Relaxed structures from a DFT study of these cases:
- bulk polar (Pca21) Hf0.5Zr0.5O2; ordered alloy, stress-free
- bulk fcc Rh; stress-free
- a shorted capacitor of polar (Pca21) Hf0.5Zr0.5O2 (111) between Rh(111) electrodes; 6 cation planes thick, ordered alloy, fcc Rh strained to fit the film, abrupt single-domain model

They can include metastable forms, forms that only their symmetry keeps from distorting, and reference structures, such as a clean host or a free molecule. Many lattices were held, and may come from another functional. Learned potentials proposed many of the starting structures, and made any amorphous part.

A periodic stack of film and electrode (12 Hf, 50 O, 35 Rh and 12 Zr atoms), relaxed in r2SCAN+rVV10 with its third lattice vector free:
109
Lattice="-3.4862 6.227 0 -7.2698 0 0 2.5615 -2.5435 29.1436" pbc="T T T"
Hf -8.935 3.213 0.169
O -3.483 1.983 0.48
O -9.021 5.346 0.929
O -6.932 2.937 0.962
O -0.631 0.381 1.703
O -4.576 3.743 1.906
O -3.313 -0.025 2.065
O -1.848 3.178 2.267
O -5.46 1.153 2.744
Hf -3.54 2.021 2.765
Zr -7.273 2.073 2.905
Zr -8.662 5.255 3.011
Hf -5.153 5.326 3.093
O -6.916 4.09 3.496
O -1.756 1.178 3.805
O -3.215 5.09 3.87
O -4.103 2.523 4.625
O -4.562 -0.388 4.941
O -6.816 2.09 5.055
O -5.335 5.302 5.216
O -1.681 3.283 5.64
Hf -7.004 4.12 5.74
Zr -1.395 1.147 5.936
Zr -3.496 4.19 5.853
Hf -5.154 1.228 6.042
O -6.919 -0.025 6.439
O -3.208 1.016 6.824
O -5.227 3.301 6.76
O -7.596 4.639 7.59
O -0.767 1.746 7.865
O -3.028 4.2 7.993
O -5.335 1.194 8.162
O -5.166 5.404 8.566
Hf 0.26 0.012 8.679
Zr -3.505 0.073 8.8
Zr -4.868 3.269 8.888
Hf -8.639 3.346 8.987
O -3.126 2.091 9.392
O -5.248 -0.812 9.727
O -6.684 3.176 9.778
O -0.364 0.578 10.506
O -4.205 3.91 10.791
O -3.03 0.059 10.913
O -1.541 3.305 11.104
O -5.16 1.328 11.405
Hf -3.228 2.103 11.595
Zr -6.947 2.204 11.714
Zr -4.872 -0.887 11.857
Hf -1.367 -0.749 11.921
O -6.522 4.213 12.374
O 0.553 -0.747 12.736
O -1.459 1.335 12.668
O -3.871 2.804 13.376
O -4.044 0.041 13.525
O -6.432 2.147 13.853
O -8.601 3.827 13.912
O -1.513 -0.747 14.127
Hf -6.725 4.34 14.555
Zr -3.178 4.328 14.6
Zr -0.934 1.342 14.676
Hf -4.69 1.365 14.859
O -6.628 0.112 15.448
O -2.714 1.867 15.524
O -4.87 3.414 15.609
O -3.961 -0.492 16.017
O -7.599 2.998 16.003
Rh -0.019 -0.2 17.471
Rh -2.671 -1.013 17.635
Rh -2.199 1.582 17.577
Rh -4.227 3.389 17.578
Rh -8.785 4.182 17.598
Rh -4.718 0.654 17.659
Rh -6.748 2.445 17.699
Rh -1.143 -1.362 19.697
Rh -5.806 -0.538 19.745
Rh -0.575 1.28 19.73
Rh -2.615 3.087 19.716
Rh -3.149 0.42 19.799
Rh -5.213 2.139 19.752
Rh -7.211 3.945 19.802
Rh 0.447 -1.674 21.918
Rh -4.222 -0.787 21.929
Rh -1.587 0.114 21.899
Rh -6.253 0.993 21.935
Rh -3.617 1.897 21.938
Rh -1.013 2.778 21.945
Rh -5.663 3.672 21.941
Rh -2.655 -1.049 24.04
Rh 1.987 -1.976 24.137
Rh -0.041 -0.168 24.108
Rh -4.735 0.694 24.09
Rh -2.073 1.62 24.101
Rh -6.749 2.503 24.127
Rh -4.124 3.379 24.097
Rh -1.118 -1.331 26.196
Rh -3.129 0.437 26.165
Rh -5.197 2.184 26.174
Rh -3.66 -2.172 26.282
Rh -5.779 -0.516 26.256
Rh -0.578 1.329 26.283
Rh -2.632 3.053 26.337
O -5.238 1.901 28.121
O 1.495 -0.944 28.266
O -3.053 -1.49 28.376
O -0.713 1.628 28.369
O -2.894 2.772 28.689
Hf -0.959 3.628 29.002
Zr -2.623 0.616 29.074
Zr -4.776 3.642 29.12

A periodic stack of film and electrode (12 Hf, 50 O, 35 Rh and 12 Zr atoms), relaxed in r2SCAN+rVV10 with its third lattice vector free:
109
Lattice="-3.4862 6.227 0 -7.2698 0 0 -1.2295 0.2819 29.323" pbc="T T T"
Hf -8.972 3.212 0.04
Zr -5.179 3.17 0.041
O -3.39 2.005 0.572
O -8.967 5.257 0.836
O -7.073 3.066 0.911
O -0.612 0.372 1.711
O -4.666 3.683 2.039
O -6.863 6.244 2.134
O -1.901 3.214 2.257
O -5.513 1.165 2.762
Hf -3.54 2.027 2.776
Zr -7.301 2.131 2.841
Zr -8.708 5.267 2.941
Hf -5.196 5.356 3.065
O -6.984 4.122 3.51
O -1.736 1.222 3.804
O -3.25 5.086 3.885
O -4.1 2.497 4.677
O -8.132 5.828 4.97
O -6.849 2.131 5.071
O -5.385 5.334 5.195
O -8.989 3.288 5.719
Hf -7.048 4.15 5.715
Zr -3.527 4.219 5.813
Zr -1.43 1.172 5.907
Hf -5.187 1.247 6.011
O -10.474 6.235 6.461
O -3.238 0.991 6.846
O -5.249 3.35 6.764
O -7.601 4.629 7.625
O -8.113 1.736 7.921
O -3.065 4.242 8.021
O -5.381 1.223 8.153
O -5.205 5.42 8.638
Hf -10.534 6.266 8.664
Zr -3.529 0.107 8.772
Zr -4.918 3.297 8.855
Hf -8.671 3.374 8.965
O -3.195 2.124 9.411
O -8.746 5.466 9.728
O -6.721 3.128 9.809
O -7.622 0.533 10.573
O -4.298 3.896 10.823
O -6.545 6.331 10.972
O -8.852 3.35 11.118
O -5.203 1.299 11.594
Hf -3.261 2.159 11.588
Zr -7.029 2.207 11.71
Zr -8.388 5.404 11.817
Hf -4.865 5.477 11.946
O -6.632 4.228 12.399
O -1.517 1.362 12.692
O -10.186 5.317 12.785
O -3.928 2.803 13.38
O -7.692 6.02 13.781
O -6.612 2.201 13.881
O -5.046 5.507 14.132
O -8.638 3.527 14.528
Hf -6.738 4.271 14.542
Zr -3.255 4.286 14.715
Zr -8.354 1.291 14.769
Hf -4.902 1.379 14.771
O -10.04 6.36 15.343
O -2.98 1.658 15.46
O -5.064 3.402 15.5
Rh -5.902 0.46 17.355
Rh -7.332 4.932 17.424
Rh -3.207 1.39 17.462
Rh -7.9 2.298 17.477
Rh -5.3 3.199 17.495
Rh -9.911 4.081 17.534
Rh -4.703 5.832 17.516
Rh -4.34 0.22 19.557
Rh -1.702 1.101 19.641
Rh -6.345 1.978 19.59
Rh -3.738 2.869 19.613
Rh -5.798 4.662 19.62
Rh -8.371 3.778 19.658
Rh -10.43 5.55 19.657
Rh -7.41 0.809 21.801
Rh -4.811 1.691 21.761
Rh -9.461 2.598 21.798
Rh -6.833 3.469 21.784
Rh -4.24 4.382 21.787
Rh -8.86 5.243 21.784
Rh -6.248 6.155 21.802
Rh -5.882 0.537 23.925
Rh -3.239 1.433 23.905
Rh -5.284 3.22 23.916
Rh -7.883 2.362 24.032
Rh -9.95 4.085 23.974
Rh -7.278 4.994 23.981
Rh -4.676 5.93 24.043
Rh -4.272 0.259 25.993
Rh -6.324 1.947 26.124
Rh -3.735 2.885 26.056
Rh -10.455 5.572 26.132
Rh -8.543 3.866 26.197
Rh -5.674 4.807 26.189
Rh -1.719 1.164 26.264
O -6.862 3.559 27.219
O -4.783 1.545 27.421
O -9.328 4.858 27.881
O -2.236 1.83 28.266
O -4.635 4.473 28.558
O -6.908 1.463 28.933
O -6.814 5.578 29.15
Hf -4.779 6.462 29.164
Zr -5.098 0.317 29.252
